DFT results

PBE gives indium monoantimonide (InSb) (space group #59) (+1% biaxial strain parallel to (100), zero out-of-plane strain) a D(E) averaged from about 0.2 eV below to about 0.2 eV above EF of 0.645 states/eV per atom, an average Fermi velocity of 7.791 10⁵ m/s, a total energy per atom referenced to zero strain of 1.852 meV per atom and a direction-averaged in-plane stress σip (positive for tension) of 0.918 GPa.
PBEsol predicts that rock-salt lead monosulfide (under uniaxial strain of +1.5% in the [001] direction) has a density ρ of 7.628 g/cc, an average nearest-neighbor distance ⟨dNN⟩ of 2.948 angstrom, a shortest S nearest-neighbour distance of 2.948 angstrom, a longest S–X distance (X = first-shell neighbor) of 2.997 angstrom and an average lateral strain of -0.142 %. Measurements on unstrained PbS (cubic, Fm-3m) find a density of 7500 kg/m³ (299 K).
PBE+D3(BJ) predicts that ordered W0.5Mo0.5SSe (space group #187) (biaxial ε∥ = -3%, (0001) plane) has a wavenumber of the lowest-lying optical phonon at the Brillouin zone centre (negative if imaginary) of 35.18 cm-1.
PET-OMat-S (machine-learned potential) predicts that Sn7C (space group #215) has a wavenumber of the lowest-lying optical phonon at the Brillouin zone centre (negative if imaginary) of 40.72 cm-1.